rhombohedral GaSrB2O6 [R-3, No. 148] | MACE-MPA-0 (machine-learned potential) | lowest optical-branch frequency at the BZ center (negative for an imaginary mode): 100.3 cm-1
K2Li2SeTe [P4mm] | DFT-HSE06 | lowest optical-branch frequency at the BZ center (negative for an imaginary mode): 79.91 cm-1
trigonal SrBa2S3 [P-3m1, No. 164] | DFT-PBEsol | lowest optical-branch frequency at the BZ center (negative for an imaginary mode): 67.12 cm-1 | relative permittivity εr (electronic contribution, averaged over directions): 4.977 | average lattice thermal conductivity at 300 K: 4.356 W/mK | κL perpendicular to c at 300 K: 4.236 W/mK | c-axis phonon thermal conductivity κph at T = 300 K: 4.597 W/mK | Tr(κL)/3 at 300 K with zero isotopic mass variance: 4.375 W/mK
rhombohedral SbCoF6 [R-3, No. 148] | DFT-PBEsol | lowest optical-branch frequency at the BZ center (negative for an imaginary mode): -29.85 cm-1
trigonal SnPb2S2Te [P-3m1, No. 164], at a pressure of 6 GPa | DFT-PBEsol | lowest optical-branch frequency at the BZ center (negative for an imaginary mode): 61.68 cm-1
tetragonal K2TeBr4I2 [I4/m, No. 87] | SOGGA11 | lowest optical-branch frequency at the BZ center (negative for an imaginary mode): 11.83 cm-1 | relative permittivity εr (electronic contribution, averaged over directions): 2.897 | orientationally averaged refractive index in the long-wavelength limit: 1.702 | linear birefringence (e-ray index minus o-ray index): 0.116
MgHgS2 [R3m] | DFT-PBEsol | lowest optical-branch frequency at the BZ center (negative for an imaginary mode): 43.23 cm-1
rhombohedral ordered In0.75Ga0.25S [R3m, No. 160] | r²SCAN+D3(BJ) | lowest optical-branch frequency at the BZ center (negative for an imaginary mode): 20.92 cm-1
rhombohedral Al7PAs4Sb2 [R3m, No. 160] | DFT-r2SCAN | lowest optical-branch frequency at the BZ center (negative for an imaginary mode): 36.89 cm-1 | average lattice thermal conductivity at 300 K: 35.80 W/mK | κL perpendicular to c at 300 K: 43.16 W/mK | Tr(κL)/3 at 300 K with zero isotopic mass variance: 36.19 W/mK
ZrPtSi2 [R-3m] | DFT-PBEsol | lowest optical-branch frequency at the BZ center (negative for an imaginary mode): 128.1 cm-1 | basal-plane ρe-ph at 300 K: 22.51 μΩ·cm | ρc (phonon-limited, 300 K): 17.71 μΩ·cm | e-ph coupling constant: 0.286 | electron mean free path (EMFP) at 300 K: 11.66 nm
tetragonal Ga4BAs5 [I-4m2, No. 119], +2% strain along the [100] axis, no transverse cell relaxation | DFT-PBEsol | lowest optical-branch frequency at the BZ center (negative for an imaginary mode): 59.76 cm-1
cubic Fe4VMg [F-43m, No. 216] | DFT-PBEsol (remark: doubtful) | lowest optical-branch frequency at the BZ center (negative for an imaginary mode): 166.9 cm-1